Q: What does G0W0@ωB97X-D3(BJ)//ωB97X-D3(BJ) give for gaseous Ge(OMe)2 (name: dimethoxogermanium)?
A: The binding energy of occupied level 1, counted from the highest, with levels of like energy grouped is 9.9 eV, the binding energy of occupied level 2, counted from the highest, with levels of like energy grouped is 10.4 eV, the binding energy of occupied level 3, counted from the highest, with levels of like energy grouped is 11.0 eV, the binding energy of occupied level 4, counted from the highest, with levels of like energy grouped is 11.3 eV, the binding energy of occupied level 5, counted from the highest, with levels of like energy grouped is 12.6 eV and the binding energy of occupied level 6, counted from the highest, with levels of like energy grouped is 14.6 eV.

Q: What does ωB97X-D3(BJ) give for the pre-reactive complex for gas-phase ligand exchange between WBr5 and SiH(CH3)3 to form WHBr4 and SiBr(CH3)3 (2S+1 = 2)?
A: The ΔS(298 K, 1 bar) relative to separated reactants is -167.7 J/(mol K), the total Hirshfeld charge of the reactant 1 fragment is -0.14 e and the total spin population on the atoms of the first reactant is 1.00.

Task: estimate the HSE06 ΔSCF on r²SCAN geometries result for an O atom (of a hydroxyl; neighbours Zn at 1.98 Å (which has 4 O), In at 2.24 Å (6 O), In at 2.39 Å (6 O); H at 0.968 Å; 0.97 Å from the defect) at interstitial H (charge -1; as a hydroxyl; nearest metals Zn at 2.4 Å, In at 2.6 Å, In at 2.7 Å, Ga at 2.9 Å and Zn at 2.9 Å) in amorphous InGaZnO_x (In/Ga/Zn molar ratio 1/1/2) (remark: a learned potential made the glass; it may ionize in a larger cell; metals trap two of the electrons, and in HSE06 such forms are almost never as stable as charge +1; includes a lasting rearrangement of the glass; without the cell's charged background, about 0.2 eV higher per unit of positive charge).
Answer: O 1s XPS binding energy shift vs. the mean over O atoms in the defect-free film 1.53 eV

Q: What does HSE06 hybrid DFT give for Au on a lattice site neighboring an interstitial Fe atom in Si (charge 0, spin 3/2, about Cs symmetry, nucleus: Si with 4 Si at 2.34 to 2.41 Å and 1 Fe at 2.40 Å, 2.4 Å from the atom with the most spin, mean of 2 alike) (remark: the isotropic part lacks core polarization)?
A: The eigenvalue of A(²⁹Si) closest to zero is 0.41 MHz, the ²⁹Si principal hyperfine coupling constant (intermediate in magnitude) is 2.33 MHz and the ²⁹Si principal hyperfine coupling constant of largest magnitude is 6.64 MHz.